Relaxed structures from a DFT study of interstitial H near the interface of amorphous Al2O3 on ZnO(11-20)

They can include metastable forms and reference structures, such as a clean host or a free molecule. Learned potentials proposed many of the starting structures, and made any amorphous part.

A periodic cell (Al100HO278Zn128, charge -1), relaxed in HSE06:
507
Lattice="11.2082 10.4233 0 -11.2082 10.4233 0 0 0 24.4161" pbc="T T T"
Zn -3.694 13.127 0.246
Zn 7.524 13.134 0.249
O -7.257 7.167 0.495
O 3.934 7.168 0.501
O -1.553 1.755 0.584
Zn 3.832 5.164 0.606
O 7.558 10.047 0.57
O -3.656 10.051 0.558
Zn -1.658 10.201 0.571
Zn 9.55 10.217 0.579
O -1.506 12.152 0.585
Zn 3.84 15.585 0.598
O -3.659 4.611 0.712
O 1.86 4.638 0.746
O -3.651 15.031 0.706
O 1.872 15.051 0.737
Zn 1.856 2.632 0.779
O -1.74 7.291 0.807
Zn -3.582 7.929 0.783
Zn 1.99 7.927 0.764
Zn 7.644 7.92 0.782
O -9.209 9.818 0.81
O 1.997 9.825 0.81
O -7.433 12.507 0.827
O 3.783 12.513 0.826
Zn 1.861 13.048 0.777
O -1.723 17.708 0.835
Zn 2 18.344 0.755
Zn -1.901 5.254 0.897
Zn -7.463 10.497 0.902
Zn 3.743 10.503 0.911
Zn -1.893 15.672 0.929
Zn -6.375 7.821 2.243
Zn 4.829 7.821 2.247
O -4.487 12.513 2.187
O 6.717 12.518 2.192
Zn -0.86 2.542 2.253
O -0.807 4.543 2.35
O 4.727 4.657 2.279
Zn -4.569 5.218 2.257
O -4.519 7.22 2.335
O 6.681 7.21 2.312
O -6.336 9.812 2.319
O -0.83 9.78 2.33
O 4.869 9.813 2.325
O 10.39 9.792 2.329
Zn -4.478 10.557 2.276
Zn 6.724 10.564 2.275
Zn -0.854 12.953 2.257
O 4.729 15.084 2.277
Zn -4.568 15.632 2.254
O 1.041 1.989 2.387
O 1.119 7.196 2.42
Zn -0.738 7.824 2.407
Zn -10.167 10.42 2.351
Zn 1.029 10.414 2.351
O 1.048 12.405 2.384
Zn -6.332 13.112 2.379
Zn 4.874 13.115 2.384
O -0.795 14.954 2.367
O 1.14 17.616 2.421
Zn -0.71 18.259 2.414
Zn 1.032 5.243 2.465
Zn 1.041 15.662 2.455
O -1.727 1.987 3.927
O -3.621 4.616 3.918
O -7.281 7.221 3.897
O 3.908 7.225 3.893
Zn 7.639 7.829 3.902
O -3.598 9.809 3.885
O 7.621 9.817 3.87
O -7.295 12.409 3.943
O -1.728 12.398 3.928
O 3.908 12.407 3.943
Zn -3.591 13.055 3.855
Zn 7.617 13.065 3.85
O -3.616 15.027 3.912
Zn 2.034 2.592 3.983
O 2.023 4.574 3.999
Zn -1.746 5.187 3.986
Zn 3.878 5.247 3.954
O -1.718 7.17 3.984
Zn -3.586 7.822 3.956
Zn 2.043 7.85 4.018
O -9.169 9.825 3.977
O 2.025 9.823 3.981
Zn -7.292 10.423 3.952
Zn -1.727 10.418 3.956
Zn 3.902 10.418 3.956
Zn 9.487 10.43 3.951
Zn 2.028 13.009 3.984
O 2.026 14.992 3.997
Zn -1.744 15.607 3.994
Zn 3.876 15.665 3.951
O -1.703 17.593 3.975
Zn 2.064 18.276 4.012
Zn -0.767 2.587 5.546
O 6.702 7.184 5.49
Zn -4.49 10.416 5.541
Zn 6.71 10.429 5.512
O -4.489 12.397 5.513
O 6.715 12.41 5.504
O 1.107 1.973 5.605
O -0.772 4.567 5.579
O 4.821 4.589 5.554
Zn -4.516 5.206 5.552
Zn 1.096 5.197 5.63
O -4.498 7.187 5.584
O 1.103 7.179 5.617
Zn -6.362 7.808 5.553
Zn -0.772 7.796 5.595
Zn 4.843 7.807 5.551
O -6.36 9.786 5.555
O -0.784 9.779 5.574
O 4.846 9.79 5.555
O 10.446 9.785 5.556
Zn -10.103 10.417 5.598
Zn 1.086 10.41 5.603
O 1.096 12.39 5.602
Zn -6.356 13.031 5.567
Zn -0.78 13.002 5.554
Zn 4.843 13.023 5.568
O -0.772 14.982 5.585
O 4.818 15.007 5.554
Zn -4.51 15.63 5.552
Zn 1.092 15.612 5.625
O 1.13 17.595 5.609
Zn -0.737 18.225 5.57
O -3.561 4.547 7.142
Zn 7.695 7.815 7.057
O 7.672 9.793 7.105
Zn 7.665 12.987 7.136
O -3.561 14.965 7.142
O -1.669 1.948 7.183
Zn 2.06 2.584 7.225
O 2.043 4.562 7.229
Zn -1.689 5.166 7.224
Zn 3.912 5.2 7.202
O -1.695 7.149 7.21
O -7.284 7.158 7.175
O 3.912 7.177 7.171
Zn -3.562 7.784 7.214
Zn 2.047 7.789 7.244
O -9.157 9.766 7.197
O -3.561 9.761 7.152
O 2.036 9.771 7.202
Zn -7.288 10.402 7.178
Zn -1.692 10.378 7.23
Zn 3.912 10.384 7.186
Zn 9.54 10.39 7.211
O -7.278 12.382 7.178
O -1.679 12.358 7.19
O 3.918 12.372 7.176
Zn -3.55 12.992 7.15
Zn 2.045 12.991 7.225
O 2.034 14.973 7.228
Zn -1.697 15.592 7.227
Zn 3.899 15.6 7.198
O -1.656 17.576 7.177
Zn 2.056 18.208 7.239
O 6.742 7.155 8.592
Zn -0.721 2.534 8.807
O -0.741 4.512 8.824
O 4.847 4.558 8.809
Zn -4.498 5.148 8.759
O -4.489 7.128 8.845
Zn -6.355 7.772 8.804
Zn -0.737 7.76 8.819
Zn 4.89 7.757 8.817
O -6.348 9.746 8.774
O 4.872 9.749 8.775
Zn -10.081 10.388 8.825
Zn -4.474 10.372 8.797
Zn 1.108 10.383 8.834
Zn 6.744 10.356 8.757
O 6.756 12.344 8.768
O -4.451 12.35 8.789
Zn -6.313 13.007 8.789
Zn -0.747 12.956 8.821
Zn 4.884 12.966 8.79
O -0.764 14.938 8.839
O 4.839 14.954 8.809
Zn -4.484 15.62 8.774
Zn -0.716 18.181 8.797
O -0.731 20.163 8.823
O 1.16 1.946 8.863
Zn 1.128 5.15 8.882
O 1.13 7.135 8.868
O -0.757 9.74 8.851
O 1.138 12.368 8.863
Zn 1.105 15.554 8.875
O 1.148 17.543 8.863
O -3.544 4.477 10.317
Zn 7.696 7.729 10.255
O 7.73 9.707 10.321
O -1.61 1.842 10.437
O -7.264 7.112 10.425
O -1.673 7.068 10.401
O 3.964 7.144 10.439
O -9.163 9.709 10.405
O -3.522 9.675 10.357
O 2.05 9.726 10.403
Zn 3.929 10.325 10.407
Zn -7.306 10.375 10.378
O -1.642 12.276 10.447
O 3.987 12.332 10.405
O -7.216 12.353 10.395
Zn 7.723 12.915 10.377
Zn -3.507 12.989 10.402
O -3.575 14.953 10.361
Zn 3.91 15.552 10.439
O -1.639 17.518 10.391
Zn 2.133 2.559 10.488
O 2.055 4.547 10.502
Zn -1.669 5.076 10.476
Zn 3.942 5.17 10.461
Zn -3.531 7.712 10.461
Zn 2.11 7.754 10.469
Zn -1.655 10.282 10.548
Zn 9.595 10.266 10.524
Zn 2.119 12.953 10.485
O 2.04 14.951 10.494
Zn -1.703 15.519 10.496
Zn 2.07 18.166 10.48
H 6.522 7.019 11.094
O -6.29 9.716 11.933
Zn -0.557 2.383 11.997
Zn -4.41 5.067 11.997
O 4.945 9.682 11.968
Zn 6.837 10.151 12.043
O -4.426 12.235 12.043
O 6.795 12.215 12.038
Zn -0.602 12.817 12.024
O 1.315 1.79 12.137
O -0.67 4.354 12.053
Zn -0.78 7.628 12.059
Zn -6.341 7.727 12.063
Zn -10.014 10.24 12.145
Zn -4.404 10.222 12.056
Zn 1.179 10.245 12.135
O 1.283 12.22 12.135
Zn -6.32 12.94 12.075
Zn 4.887 12.884 12.078
O -0.692 14.8 12.079
O -6.319 14.923 12.087
O 4.894 14.917 12.087
Zn -4.4 15.658 12.114
Zn -0.83 18.027 12.114
Zn 1.188 5.119 12.239
O -4.488 7.052 12.232
O 1.158 7.191 12.197
Zn 5.001 7.638 12.161
O -0.714 9.612 12.204
Zn 1.146 15.52 12.227
O 1.19 17.585 12.25
O -0.705 20.021 12.198
O -3.194 4.09 13.094
O -3.172 14.509 13.08
O -2.01 6.496 13.178
O -3.16 9.248 13.18
O -8.551 9.403 13.209
O 2.631 9.434 13.217
O -2.066 16.936 13.242
O 6.323 6.73 13.325
O 8.04 9.205 13.257
O 2.489 4.191 13.433
O 3.607 6.758 13.355
O -1.92 11.941 13.425
O 9.298 11.926 13.431
O -7.478 12.021 13.367
O 3.715 12.008 13.379
Al 7.755 12.837 13.419
Al -3.465 12.856 13.424
O 2.458 14.578 13.381
O 3.744 17.182 13.395
Al 2.225 7.781 13.548
Al -7.064 10.318 13.509
Al 4.15 10.295 13.521
Al -1.552 4.821 13.597
Al 4.057 5.066 13.61
Al -3.366 7.55 13.58
Al -1.583 15.245 13.645
Al 3.993 15.424 13.592
Al 2.292 18.172 13.575
Al 2.162 12.811 13.732
Al 2.201 2.412 13.755
Al 7.781 7.524 13.816
Al -1.648 9.945 13.9
Al 9.611 9.926 13.88
O 0.585 2.903 14.326
O 0.217 5.568 14.308
O 0.557 13.279 14.362
O 0.196 15.954 14.357
O -5.701 9.982 14.486
O 5.491 9.99 14.537
O -0.101 0.289 14.593
O -0.146 10.678 14.626
Al -0.788 1.979 14.805
O -1.321 8.325 14.817
O -4.425 12.433 14.83
O 6.829 12.377 14.838
O 4.903 14.602 14.845
O -1.165 18.784 14.802
Al -0.838 12.368 14.852
O -6.291 14.609 14.871
O -1.688 3.731 15.03
Al -0.1 7.07 15.13
O 1.308 8.129 15.069
O -1.708 14.127 15.081
O 1.412 18.528 15.108
Al 1.327 4.385 15.245
Al -0.02 17.478 15.161
O -3.717 7.292 15.324
Al 1.256 14.745 15.309
Al 6.81 10.635 15.406
Al -4.449 10.705 15.397
O -2.69 10.375 15.519
O 7.672 7.502 15.599
O 8.595 10.301 15.617
O 2.769 5.558 15.715
Al 0.958 9.848 15.712
Al -10.213 9.851 15.677
O -8.791 10.8 15.721
O 2.732 15.95 15.693
O 2.51 2.987 15.781
O 2.396 10.766 15.761
O 2.489 13.396 15.792
Al 6.138 13.604 15.941
Al -5.052 13.674 15.951
O -4.371 4.825 16.247
Al 3.782 4.145 16.263
O -6.247 7.688 16.35
Al -2.27 7.797 16.262
Al 3.765 14.555 16.251
O -4.332 15.319 16.269
Al -4.924 6.499 16.432
Al 6.407 6.587 16.449
O 5.015 7.687 16.376
Al -2.05 18.466 16.357
O -1.022 1.916 16.572
O -0.935 6.659 16.626
O -1.11 12.24 16.611
Al -1.213 3.673 16.717
O -0.839 17.168 16.673
O 0.376 4.436 16.809
Al -1.286 13.994 16.789
Al -8.06 11.939 16.864
Al 3.151 11.913 16.86
O 4.635 13.086 16.92
O 0.315 14.785 16.873
Al 3.476 6.725 16.995
O -6.562 13.107 16.96
Al 3.412 17.151 16.984
O 6.374 10.445 17.097
O -4.899 10.513 17.082
Al -1.788 10.6 17.082
Al 9.536 10.781 17.084
O -0.15 9.728 17.213
O -0.154 20.173 17.158
O 7.239 13.142 17.354
O -3.935 13.195 17.355
O 4.507 5.329 17.513
O 4.524 15.781 17.469
Al -6.228 9.12 17.614
Al 5.044 9.106 17.636
O 1.738 6.826 17.719
O -2.548 8.778 17.67
O 1.715 17.175 17.723
O -7.305 10.493 17.85
Al -3.811 4.536 17.902
O 8.899 8.741 17.949
O 3.964 10.485 17.857
Al -3.808 15.028 17.947
Al 0.196 5.925 17.955
O -4.029 6.547 18.001
Al 0.167 16.305 17.99
O -2.042 4.409 18.111
O -4.058 16.965 18.109
Al -4.202 11.704 18.222
Al 7.03 11.658 18.231
O -2.028 14.865 18.168
O -7.425 7.926 18.383
O 3.873 7.899 18.423
O -9.086 12.032 18.442
O 2.152 12.002 18.448
O -2.556 11.152 18.62
O 8.707 11.21 18.597
Al -0.319 19.413 18.814
O 2.756 4.141 18.941
Al 7.596 8.033 18.94
Al -3.659 8.063 18.855
Al -0.104 9.037 18.859
O 2.762 14.553 18.869
Al 4.49 4.446 19.049
Al 4.48 14.902 19.029
Al 1.308 3.05 19.145
O -0.52 7.316 19.111
Al 2.353 7.646 19.145
O -5.114 9.062 19.126
Al 1.318 13.445 19.118
Al 2.254 18.092 19.118
O 6.162 9.073 19.162
O -9.706 9.249 19.244
Al -8.456 10.526 19.158
Al 2.846 10.542 19.184
O 6.235 14.57 19.226
O -0.494 17.662 19.181
O 0.344 4.739 19.347
O 1.63 9.241 19.307
O -4.962 14.56 19.255
O -0.349 2.375 19.397
O -0.353 12.793 19.367
O 0.392 15.144 19.421
Al -1.261 3.943 19.705
Al -1.245 14.354 19.749
O -4.939 11.881 19.915
O 6.301 11.871 19.92
Al -1.538 11.674 20.076
Al 9.675 11.688 20.11
O -0.828 9.946 20.195
O 10.321 9.936 20.221
O -2.577 2.779 20.309
O -2.573 13.182 20.313
Al -5.529 10.237 20.407
Al 5.731 10.234 20.444
O 2.171 6.626 20.485
O -3.071 7.72 20.476
Al -4.245 13.532 20.525
Al 6.956 13.542 20.503
O 2.163 17.08 20.477
Al -1.418 6.954 20.616
O 8.155 7.682 20.56
O -7.339 10.281 20.622
Al 2.289 15.237 20.643
Al 2.357 4.796 20.705
O 3.927 10.293 20.65
Al -1.404 17.337 20.674
O 4.203 4.709 20.803
O 4.166 15.163 20.768
O 1.727 3.06 20.919
O -1.753 5.228 20.871
O 1.763 13.456 20.881
O -1.732 15.617 20.935
O -4.349 4.364 21.789
O -0.185 7.603 21.754
O -4.602 9.638 21.798
O 6.644 9.636 21.835
O -4.329 14.773 21.82
O -0.19 18.027 21.793
Al -0.331 9.942 21.95
O -1.074 1.181 21.986
O -9.842 10.571 22.024
O 1.385 10.577 22.026
O -1.064 11.602 21.968
Al -0.35 20.352 21.957
Al 5.296 5.06 22.114
O -5.759 6.828 22.13
Al 1.601 7.098 22.13
Al -4.121 7.774 22.083
Al 7.101 7.756 22.133
Al 5.268 15.493 22.08
Al 1.596 17.514 22.131
Al 1.628 1.947 22.215
O 5.458 6.818 22.156
Al 1.65 12.38 22.203
Al -8.082 10.099 22.309
Al 3.143 10.105 22.322
O 1.816 15.698 22.348
O 1.856 5.288 22.387
Al -2.571 4.938 22.463
O -8.283 8.265 22.527
O 2.936 8.269 22.515
Al -2.566 15.34 22.523
O -7.918 11.982 22.706
O 3.305 11.986 22.71
O -2.746 6.776 22.759
O -2.747 17.176 22.828
O -2.42 3.317 23.105
O -2.423 13.704 23.126
Al -1.092 2.279 23.375
Al -6.634 7.918 23.382
Al 4.573 7.915 23.395
O -1.047 9.218 23.414
Al -1.078 12.684 23.373
O -1.048 19.639 23.439
O 0.673 2.727 23.519
Al -0.99 7.359 23.521
O -6.7 9.802 23.547
O 0.685 13.165 23.499
O -6.58 14.576 23.504
O 4.623 14.583 23.481
O -0.895 5.329 23.571
O 4.513 9.802 23.56
Al -4.857 10.153 23.569
Al 6.358 10.153 23.59
O -5.096 11.985 23.612
O 6.122 11.988 23.622
O -0.896 15.726 23.603
Al -0.979 17.775 23.554
Al -6.664 12.802 23.654
Al 4.555 12.809 23.655
Al 0.851 5.131 23.779
O -4.821 8.246 23.771
O 6.378 8.244 23.798
Al 0.852 15.521 23.767
O 0.872 7.012 23.901
O 0.881 17.408 23.913
